Simulation summary

| crystal | space group | system | method | remark | result |
|---|---|---|---|---|---|
| low-cristobalite SiO2(101) (single-silanol coverage: 4.9 nm⁻²) | - | band of the O-H stretch of OH bonded to Si (one mode per cell) at the reacting site after the step O-H* + SiMe3(NMe2) → O-SiMe3* + HNMe2, 1.6 nm² surface cell | DFT-PBEsol | not checked against measurements; the product may have lower forms; rough, from few k-points | in-plane IR intensity per cell (x + y) 89 km/mol |
| aminated monoclinic HfO2(001), with 3.8 bridging NH2 and 3.8 bridging OH per nm² | - | O atom (bonded to O, and to N of the surface) of intact adsorbed O3, coverage 0.95 per nm² | r²SCAN on r²SCAN+rVV10 geometries | the surface is metastable, as it has a lower form; at best metastable, as a reacted form is lower; a bond of the surface opens | Bader charge on O in the ground state -0.23 e |
| Pt_2 cluster on a 1T-PtSe2 monolayer | - | best structure from the search, no reaction with the substrate | rev-vdW-DF2 | the same calculation in r2SCAN+rVV10 missed its lab check; rests on an intact structure that is metastable against reacting with the surface | energy per atom to break the cluster up completely into isolated adatoms on the surface 0.30 eV; energy to remove one atom from the cluster as an isolated adatom 0.60 eV; E/atom above the bulk metal 2.39 eV |
| B on C's site with added H near the interface of SiO2 on 4H-SiC(11-20) | - | 2.2 Å into the 4H-SiC from interface 1 | DFT-HSE06 | one site in one model | net spin magnetic moment in charge state +1 1 μ_B; highest Hirshfeld atomic spin density, on B, q = +1 0.27 μ_B |
| single tungsten adatom on Ta(110) whose surface layer is a quarter Ga | - | - | r²SCAN+rVV10 | the added element's arrangement is assumed | d_min(adatom–Ta) at the lowest-energy adsorption site 2.48 Å; zad − z_top(clean) at the lowest-energy site 1.38 Å; Bader partial charge at the energetically preferred site -0.59 e; adatom local spin magnetic moment, magnitude, by Hirshfeld analysis at the energetically most favorable site 0.00 μ_B |
| gas-phase ion-pair formation e⁻ + VCl3(SMe) → VCl2(SMe)⁺ (rearranged) + Cl⁻ + e⁻ | - | - | CCSD(T)//ωB97X-D3(BJ) | not checked against measurements; some of this molecule's thresholds have a large triples correction | thermodynamic threshold energy at 0 K 8.33 eV |
| MgO | Fm-3m | Na on Mg's site next to a vacancy of Mg, charge -1, spin 1, about C2v symmetry, nucleus: Mg with 6 O at 2.04 to 2.15 Å, 2.15 Å from the atom with the most spin, mean of 4 alike | DFT-HSE06 | - | ²⁵Mg NQCC 4.42 MHz; asymmetry of the EFG tensor 0.39; integrated spin magnetization in the atom's Voronoi volume -0.006 electrons; l = 0 projected spin population in the atom's PAW sphere -0.001 electrons; site-projected net spin of p character (PAW sphere) -0.001 electrons; d-projected spin magnetization within the atom's PAW sphere -0.001 electrons |
| SiI2N(CH3)2* dissociation into N(CH3)2* + SiI2* on ScSi(010) with a mixed Sc/Si termination (c < a < b) | - | - | harmonic transition-state theory on RPBE//rev-vdW-DF2 | a reactant or product has no intact minimum; further bonds break past the saddle | log₁₀ of the forward rate constant kf (s⁻¹) at 200 °C 6.6; log₁₀ of the forward rate constant kf (s⁻¹) at 300 °C 7.8; log₁₀ of the forward rate constant kf (s⁻¹) at 400 °C 8.7 |
| wurtzite GaN | P6_3mc | complex formed by a substitutional Sc impurity at the Ga site and the N self-interstitial, charge +1, Cs symmetry, local vibrational mode: the highest of 2, mainly a stretch of N-N | RPBE at r²SCAN's lattice | - | harmonic vibrational frequency 1505 cm-1 |
| the reaction Co(CH2CHCH2)(CO)3* → Co(CH2CHCH)(CO)3* + H* on Si-terminated CoSi2(111) precovered with 8.1 H per nm² | - | 1.49 nm² cell | optB88-vdW//rev-vdW-DF2 | the same calculation in rev-vdW-DF2 missed its lab check on clean surfaces' barriers; the layer has a lower arrangement that the search missed; the barrier may be far too high, as the path may not begin at the reactant's lowest pose; it binds differently on the clean surface | change in apparent activation energy relative to the clean surface, both measured from the gas phase 0.07 eV |
| gaseous SF5Cl | - | name: chloropentafluorosulfur | binary-encounter-Bethe (BEB) theory on G0W0 levels//ωB97X-D3(BJ) | not checked against measurements | electron energy at which the ionization cross section peaks 107 eV |
| Al(dmap)(CH3)2 adsorbed on Al-terminated NiAl(100) | - | dmap: 1-dimethylamino-2-propoxide | rev-vdW-DF2 | some starts fell apart, so it may be short-lived | shortest Al(adsorbate)–Al(surface) bond length 2.49 Å; minimum bond length from adsorbed-species carbon to surface aluminum 2.13 Å; minimum bond length from adsorbed-species oxygen to surface aluminum 1.91 Å; minimum bond length from adsorbed-species nitrogen to surface aluminum 2.23 Å; maximum Al–C bond distance in the adsorbate 2.27 Å; largest C-C bond length inside the adsorbate 1.53 Å |
| aqueous Hf(OH)F2-OHf(OH)3 + HF2⁻ reaction (Hf–O cleavage, HfO2 cluster model) | - | microsolvated by 3 extra waters, 1 mol/L etchant, metal binds the entering ligand first | ωB97M-V/C-PCM//B3LYP-D4 | this method missed its lab check; includes the metal's uptake of water; the metal may hold too few waters; forms with a further bridge, which can be much lower, were left out | complexation free energy at 25 °C (reactant complex minus separated reactants) -129.7 kJ/mol; Gibbs energy of activation for TS1 measured from the separated reactants (Hf-F formation and H transfer, 25 °C) -133.9 kJ/mol; ΔG of the first intermediate (bond unbroken, new non-aqua ligand on the metal) vs. separated reactants at 25 °C -224.6 kJ/mol; ΔG(separated reactants → TS2) for Hf–F bond formation with transfer of H at 25 °C -192.0 kJ/mol; Gibbs free energy of the second intermediate (bond intact, new non-water ligand on the metal) relative to the separated reactants at 25 °C -270.7 kJ/mol; free energy of the third transition state (Hf-O bond breaking) with respect to the isolated reactants at 25 °C -211.2 kJ/mol |
| O vacancy adjacent to the Si(001)/SiO2 interface in model 3 | - | interface 1, depth 4.2 Å into a-SiO2, 2 silicon neighbors | DFT-HSE06 | one site in one model | net spin magnetic moment in charge state 0 0.00 μ_B; shortest distance between Si atoms on opposite sides of the vacancy, charge state 0 2.42 Å |
| fluorinated anatase TiO2(101), with 10.3 F per nm² | - | reaction Ti* + 4 F* + 2 SiH4(g) → Ti vacancy + TiH2F2(g) + 2 SiH3F(g) at a top Ti atom (originally bonded to 4 O and 2 F), 1.16 nm² supercell | ωB97M-V//r²SCAN+rVV10 | r2SCAN+rVV10 missed its lab check on which materials etch | overall reaction energy, normalised to the number of atoms removed 5.23 eV |
| Cu | Fm-3m | periodically ordered alloy containing 1 As_Cu per 16 Cu lattice sites, Cu15As (neutral, Im-3m), loaded in tension along [110] with the transverse and shear stresses relaxed | DFT-r2SCAN | not checked against measurements; earlier instabilities weren't tested | ideal tensile strength (first maximum of the true stress) 4.79 GPa; engineering strain at the peak of the tensile stress–strain curve 7.5 %; change in ideal tensile strength relative to the pure host -11.9 % |
| amorphous multicomponent oxide with In, Ga and Zn cations in a mole ratio of 1:3:2 | - | O atom (bonded to 1 In and 2 Ga at 1.82 to 2.15 Å), melt-quench model no. 8, without defects | LAK on r²SCAN geometries | such values missed their lab check; a learned potential made the glass | electric quadrupole coupling constant C_Q of the O-17 nucleus 4.75 MHz |
| B on Ge's site with added H near the interface of GeO2 on Ge(001) | - | 3.6 Å into the Ge from interface 1 | DFT-r2SCAN | one site in one model; the same calculation in HSE06 missed its lab check | thermodynamic transition level ε(0/-1) relative to the Ge valence band maximum 0.26 eV |
| monoclinic Hf0.75Zr0.25O2 (P21/c) alloyed with Si at 3.12% of the metal sites | - | no applied stress, one SQS realization with cell contents Hf23Zr8SiO64 | DFT (LDA) | not checked against measurements | short lattice constant of the pseudocubic cell 5.046 Å; pseudocubic lattice parameter bpc, with apc ≤ bpc ≤ cpc 5.120 Å; long-axis lattice parameter of the pseudocubic cell 5.235 Å |
| Hf0.5Zr0.5O2 with the monoclinic P21/c structure and dual cation substitution by Mg (6.25%) and Nb (12.5%) | - | no applied stress, one SQS realization with cell contents Hf13Zr13Nb4Mg2O64 | r²SCAN+rVV10 | - | monoclinic angle β 99.2 °; cell volume normalized per cation site 34.12 Å^3 |
| second intermediate in the aqueous cleavage of the Si-N bond of Si(NHSiH3)F2-NHSiH3 (a cluster model of silicon nitride) by OH⁻ with N(CH3)4⁺ | - | 3 further explicit waters, etchant at 1 mol/L, its parts already together, associative path; at this point: adduct | B3LYP-D4/C-PCM | - | Si-N bond distance (bond to the leaving group) 2.022 Å; new-bond length d(Si–O) 1.635 Å; new bond–leaving group bond angle 92 ° |
| interstitial H near the Si(001)/Al2O3 interface | - | 0.8 Å into the amorphous Al2O3 from interface 2, the lower (001) face of Si against Al2O3, bonded to 1 O at charge +1, bonded to 1 Si at charge -1, Fermi level at the VBM of Si, against H2 molecules | DFT-HSE06 | one site in one model; not checked against measurements | E_form(q = +1) 0.06 eV |
| CW2 | P-31m | vacancy-mediated migration of Zr, replacing tungsten, with a tungsten-site vacancy as its partner | RPBE on r²SCAN geometries | not checked against measurements | binding energy of the solute–vacancy pair (positive values mean binding) 0.08 eV |
| amorphous multicomponent oxide with In, Ga and Zn cations in a mole ratio of 4:1:1 | - | Ga atom (bonded to 4 O; 3.67 Å from the defect) at interstitial H (charge -1; as a hydroxyl; nearest metals In at 2.5 Å, In at 2.5 Å, Zn at 2.5 Å, In at 2.8 Å and In at 3.0 Å) | LAK on r²SCAN geometries | such values missed their lab check; a learned potential made the glass; metals trap two of the electrons, and in HSE06 such forms are almost never as stable as charge +1; includes a lasting rearrangement of the glass | ⁷¹Ga QCC (C_Q) 20.9 MHz |